With r2SCAN with semicore states, we obtain for an O atom (bonded to 3 Ga and 1 Zn at 1.88 to 2.15 Å) in amorphous In-Ga-Zn oxide (In:Ga:Zn = 1:4:1) (defect-free, quenched sample 8) (remark: such values missed their lab check; a learned potential made the glass) a quadrupole coupling C_Q of ¹⁷O of -3.84 MHz.

With DFT (r2SCAN), we obtain for Y diffusing by the vacancy mechanism in tetragonal niobium trialuminide (NbAl3) [I4/mmm] (replacing aluminum, with an aluminum-site vacancy as its partner) a magnetic moment of Y (at the transition state) of 0 μB, a relaxation volume (at the transition state) of 15.2 Å³, a shortest Y-Al distance (at the transition state) of 2.81 Å and a shortest Y-Nb distance (at the transition state) of 2.89 Å.

With r2SCAN with HSE06 band edges, we obtain for the point defect Au_Al in zinc-blende aluminum phosphide [F-43m] a zero phonon line (electron capture at charge 0) of 1.16 eV, a relaxation energy (electron capture at charge 0) of 0.21 eV, a mean phonon energy (electron capture at charge 0) of 40 meV, a lower bound on the Huang Rhys factor (electron capture at charge 0) of 5.3, a classical barrier to nonradiative capture (electron capture at charge 0) of 1.03 eV and an emission width at 300 K (electron capture at charge 0) of 0.27 eV.

With LAK on r2SCAN geometries, we obtain for a Zn atom (bonded to 3 O; to 4 O without the defect; 1.34 Å from the defect) at an O vacancy with one H 3.7 Å away (charge -1; as H on metal; the missing O was bonded to 4 Zn; the metals nearest to the vacant site are Zn at 1.3 Å, Zn at 1.7 Å, Zn at 1.7 Å, Zn at 2.8 Å and In at 3.3 Å) in amorphous In-Zn oxide (In:Zn = 1:3) (remark: such values missed their lab check; a learned potential made the glass; it may ionize in a larger cell; metals trap two of the electrons, and in HSE06 such forms are almost never as stable as charge +1; includes a lasting rearrangement of the glass) a quadrupole coupling C_Q of ⁶⁷Zn of 31.8 MHz.

Calculations on a Zn atom (with a share of the trapped electrons; neighbours O at 1.97, 2.03 and 2.11 Å; nearest metal In at 2.71 Å; 2.46 Å from the defect) at an O vacancy holding one H (charge -1; as H on metal; the missing O was bonded to 1 Ga and 3 Zn; nearest metals Zn at 1.7 Å, Ga at 2.1 Å, Zn at 2.5 Å, Zn at 2.8 Å and In at 2.8 Å) in non-crystalline In–Ga–Zn oxide with [In]:[Ga]:[Zn] = 2:1:2 with DFT (r2SCAN) (remark: not checked against measurements; a learned potential made the glass; it may ionize in a larger cell; metals trap two of the electrons, and in HSE06 such forms are almost never as stable as charge +1; without the cell's charged background, about 0.2 eV higher per unit of positive charge; with the core hole its sign may differ) yield an initial-state Zn 1s binding-energy shift (relative to its element's mean in the defect-free film) of 0.85 eV and an initial-state Zn 1s binding-energy shift (relative to the same atom without the defect) of 1.00 eV.

Calculations on an intermediate in the gas-phase ligand metathesis NbI5 + Al(C2H5)3 → Nb(C2H5)I4 + Al(C2H5)2I (singlet spin state, old bonds retained alongside the new) with PW6B95-D3(BJ)//ωB97X-D3(BJ) (remark: not checked against measurements) yield an enthalpy at 298 K relative to the separated reactants of -79.0 kJ/mol.

Calculations on an O atom (bonded to 1 In and 2 Ga; 3.50 Å from the defect) at an O vacancy holding one H (charge -1; as H on metal; the missing O was bonded to 4 Zn; nearest metals Zn at 1.6 Å, Zn at 1.8 Å, Zn at 1.8 Å, Zn at 2.3 Å and Zn at 3.1 Å) in amorphous In-Ga-Zn oxide (In:Ga:Zn = 1:3:6) with DFT (r2SCAN) (remark: not checked against measurements; a learned potential made the glass; metals trap two of the electrons, and in HSE06 such forms are almost never as stable as charge +1; without the cell's charged background, about 0.2 eV higher per unit of positive charge; with the core hole its sign may differ) yield an initial-state O 1s binding-energy shift (relative to its element's mean in the defect-free film) of 0.30 eV and an initial-state O 1s binding-energy shift (relative to the same atom without the defect) of -0.07 eV.

Calculations on interstitial Mn in MoC [P-6m2] with RPBE on r2SCAN geometries (remark: not checked against measurements) yield a solution energy (against bulk Mn) of 5.73 eV.

With PBEsol on rescaled r2SCAN geometries, we obtain for one fluorine atom introduced into the amorphous Ru80P20 structure (most favorable site in a single supercell, 2.17, 2.25, 2.45 and 2.47 Å from nearby Ru atoms, zero-point energy not included) (remark: not checked against measurements; a most stable site has a host atom moved to another place, and a lower one may have been missed; a learned potential made the glass) a solution energy at the most stable site (per atom, from F2 gas) of -0.53 eV.

With DFT (PBEsol), we obtain for a cluster of 2 Zn atoms on a WS2 monolayer (most stable cluster geometry obtained, surface reaction not included) (remark: the same calculation in r2SCAN+rVV10 missed its lab check) a binding energy per atom against isolated adatoms (positive if bound) of 0.13 eV, an energy to detach one atom as an isolated adatom of 0.25 eV, an energy per atom relative to the bulk metal of 1.34 eV and a binding energy per atom against free atoms (positive if bound) of 0.24 eV.

With DFT (r2SCAN), we obtain for a N_O-Na_Zn pair in wurtzite zinc oxide [P63mc] (charge +2, C1 symmetry, local vibrational mode: the highest of 2, mainly a stretch of O-N) (remark: its lab check passed, but had no case like this) an isotope shift of the harmonic wavenumber (¹⁵N in place of ¹⁴N at the defect's N) of -26.1 cm-1 and an isotope shift of the harmonic wavenumber (¹⁸O in place of ¹⁶O at an O 1.26 Å from the defect's N) of -37.2 cm-1.

With PBEsol on HSE06 geometries, we obtain for a Zr_Hf-H_i pair in m-hafnium oxide (charge 0, spin 1/2, about C1 symmetry, nucleus: Zr with 7 O at 2.14 to 2.25 Å and 1 H at 2.34 Å, part of the defect and with the most spin) (remark: not checked against measurements; this charge is never the stable one) a quadrupole coupling eQVzz/h of ⁹¹Zr of 13.7 MHz.

Calculations on trigonal Pd2Al3 [P-3m1] (D513, (0001) plane sheared toward [-12-10], other stresses relaxed) with DFT (r2SCAN) (remark: the indices depend on the axes' setting, which may be turned 180° about c from the usual one) yield a volume change (at 18.4% shear strain) of 0.7 %, a volume change (at 18.8% shear strain) of 0.7 %, a volume change (at 19.2% shear strain) of 0.6 % and a volume change (at 21% shear strain) of -1.9 %.

Calculations on F migration by the interstitial mechanism in Ti2AlC [P63/mmc] (at the highest saddle for diffusion within the (001) plane, F next to 1 Al and 1 Ti, host Al displaced off the lattice sites) with DFT (r2SCAN) yield a shortest F-Al distance of 1.78 Å, a shortest F-Ti distance of 1.97 Å, a distance of F from the nearest ideal Al site (a vacated one) of 1.05 Å and a length of F's hop of 1.95 Å.

With BEEF-vdW on rev-vdW-DF2 geometries, we obtain for an ordered monolayer of the sulfonic acid C10H5F17O3S (R-SO3H → RSO3* + ½ H2, R = 1H,1H,2H,2H-perfluorodecyl) on pristine (111) facet of Al (2.42 × 10¹⁴ molecules/cm², 1 per cell) (remark: not checked against measurements; a thicker slab binds a little more weakly) a reaction energy per molecule (from the uncoated surface and the gas, negative if favourable) of -2.62 eV.

With ωB97M-V//ωB97X-D3(BJ), we obtain for gaseous PtBrF5 a ground-state spin multiplicity of 3.